DFT results

At the PBEsol level, O-deficient t-Hf0.5Zr0.5O2 (P42/nmc) with 1.56% of O sites vacant and uncompensated (film constrained in plane to the (111) net of the polar phase, biaxially strained by -2%, own lowest-energy orientation, alloy modeled by one Hf16Zr16O63 SQS) (remark: the same calculation in r2SCAN+rVV10 missed its lab check; the tetragonal cell is distorted, and is tetragonal only on average) shows a mean static k value at fixed strain of 24.0, a static relative permittivity perpendicular to the film plane, strain held fixed, 4-fold axis inclined about 55° to the normal of 19.8, a minimum principal value of the static relative permittivity tensor at fixed strain of 17.2, an intermediate principal component of the static permittivity tensor (clamped) of 23.0 and a maximum principal static dielectric constant, strain-clamped of 31.7.
According to r2SCAN+rVV10, tetragonal (P42/nmc) ZrO2 with Gd on 3.12% of the cation sites and Nb on 3.12% of the cation sites (stress-free, one quasi-random Zr30GdNbO64 cell) (remark: this method missed its lab check) has a mean static k value at fixed strain of 48.4, a minimum principal value of the static relative permittivity tensor at fixed strain of 18.9, an intermediate principal component of the static permittivity tensor (clamped) of 60.8 and a maximum principal static dielectric constant, strain-clamped of 65.6.
At the LDA level, polar orthorhombic (Pca21) Hf0.25Zr0.75O2 with Ce on 3.12% of the cation sites (stress-free, one quasi-random Zr24Hf7CeO64 cell) shows a mean static k value at fixed strain of 24.4, a static dielectric constant along the long a axis at fixed strain of 21.2, a static dielectric constant along b at fixed strain of 26.5 and a polar-axis (c) static dielectric constant, strain-clamped of 25.4.
At the r2SCAN+rVV10 with PBEsol's Born charges and ε∞ level, rutile-structured TiO2 with 2 neodymium substituted for titanium and 1 missing oxygen atom per 8 formula units (energetically most favorable arrangement found, no external stress, P1 space group, axes of the rutile parent cell with a ≤ b, single-domain fixed-cell response at 0 K) (remark: this method missed its lab check; the rutile cell is partly reconstructed; undoped rutile TiO2 comes out much too soft) shows a mean static dielectric constant ε0 of 22.7, a static dielectric constant ε0 in the a direction of 21.6, a static relative permittivity along the b axis of 22.7 and a zero-frequency relative permittivity for E ∥ c of 23.8.
According to HSE06, tetragonal (P42/nmc) Hf0.5Zr0.5O2 co-doped with Y on 6.25% and Ti on 3.12% of the cation sites, with compensating vacancies on 1.56% of the O sites (fully relaxed Zr15Hf14Y2TiO63 supercell, one special quasi-random structure) (remark: the same calculation in r2SCAN+rVV10 missed its lab check) has a mean static k value at fixed strain of 39.9, a minimum principal value of the static relative permittivity tensor at fixed strain of 21.6, an intermediate principal component of the static permittivity tensor (clamped) of 46.5 and a maximum principal static dielectric constant, strain-clamped of 51.7.
At the LDA level, Pca2_1 HfO2:W with 12.5% W and 6.25% charge-compensating vacancies, both on the cation sublattice (fully relaxed Hf26W4O64 supercell, one special quasi-random structure) shows a mean static k value at fixed strain of 23.6, a static dielectric constant along the long a axis at fixed strain of 20.4, a static dielectric constant along b at fixed strain of 24.9 and a polar-axis (c) static dielectric constant, strain-clamped of 25.6.
According to PBEsol, In-doped rutile TiO2 with 1 In replacing Ti and 1 interstitial Li per 8 formula units (energetically most favorable arrangement found, no external stress, P1 space group, axes of the rutile parent cell with a ≤ b, single-domain fixed-cell response at 0 K) (remark: the same calculation in r2SCAN+rVV10 missed its lab check; functionals disagree on how polar it is; the cell is polar, so this may be a frozen ferroelectric's response; undoped rutile TiO2 comes out much too soft) has a mean static dielectric constant ε0 of 80.3, a static dielectric constant ε0 in the a direction of 67.4, a static relative permittivity along the b axis of 83.3 and a zero-frequency relative permittivity for E ∥ c of 90.2.
According to r2SCAN, In-doped monoclinic HfO2 (P21/c) with In on 6.25% of cation sites and charge-compensating vacancies on 1.56% of O sites (film constrained in plane to the (111) net of the polar phase, biaxially strained by -2%, own lowest-energy orientation, alloy modeled by one Hf30In2O63 SQS) (remark: not checked against measurements; the monoclinic phase is strongly distorted) has a mean static k value at fixed strain of 20.5, a static relative permittivity perpendicular to the film, strain fixed, long axis ~55° and twofold axis ~55° from the normal, normal in its acute angle of 20.1, an orientationally averaged ε∞ of 4.51, a minimum principal value of the static relative permittivity tensor at fixed strain of 14.6, an intermediate principal component of the static permittivity tensor (clamped) of 20.3 and a maximum principal static dielectric constant, strain-clamped of 26.4.
According to r2SCAN+rVV10, the tetragonal (P42/nmc) phase of HfO2 doped with In on 12.5% of cation sites, with 3.12% of the O sites vacant for charge compensation (fully relaxed Hf28In4O62 supercell, one special quasi-random structure) (remark: this method missed its lab check; the tetragonal cell is distorted, and is tetragonal only on average; the cell is held, and may deform if free) has a mean static k value at fixed strain of 36.6, a minimum principal value of the static relative permittivity tensor at fixed strain of 22.0, an intermediate principal component of the static permittivity tensor (clamped) of 33.3 and a maximum principal static dielectric constant, strain-clamped of 54.5.
At the LDA level, polar orthorhombic (Pca21) ZrO2 with Ti on 12.5% of the cation sites ((111) film at +2% biaxial strain, one quasi-random Zr28Ti4O64 cell) (remark: not checked against measurements) shows a mean static k value at fixed strain of 35.7, an out-of-plane static dielectric constant at fixed strain of 33.7, an orientationally averaged ε∞ of 5.72, a static dielectric constant along the long a axis at fixed strain of 26.2, a static dielectric constant along b at fixed strain of 38.8 and a polar-axis (c) static dielectric constant, strain-clamped of 42.1.
According to PBEsol, the tetragonal (P42/nmc) phase of ZrO2 doped with Be on 3.12% of cation sites, with 1.56% of the O sites vacant for charge compensation (film constrained in plane to the (001) net of the polar phase, biaxially strained by 0%, own lowest-energy orientation, alloy modeled by one Zr31BeO63 SQS) (remark: the same calculation in r2SCAN+rVV10 missed its lab check; the tetragonal cell is distorted, and is tetragonal only on average) has a mean static k value at fixed strain of 43.6, a zero-frequency out-of-plane permittivity, strain-clamped, with in-plane fourfold axis of 51.2, a minimum principal value of the static relative permittivity tensor at fixed strain of 20.9, an intermediate principal component of the static permittivity tensor (clamped) of 48.8 and a maximum principal static dielectric constant, strain-clamped of 61.1.
According to r2SCAN+rVV10, polar orthorhombic (Pca21) ZrO2 with Y on 12.5% of the cation sites, Ce on 6.25% of the cation sites and compensating vacancies on 3.12% of the O sites (stress-free, one quasi-random Zr26Y4Ce2O62 cell) (remark: the polar phase is strongly distorted) has a mean static k value at fixed strain of 29.1, a static dielectric constant along the long a axis at fixed strain of 22.9, a static dielectric constant along b at fixed strain of 27.8 and a polar-axis (c) static dielectric constant, strain-clamped of 36.8.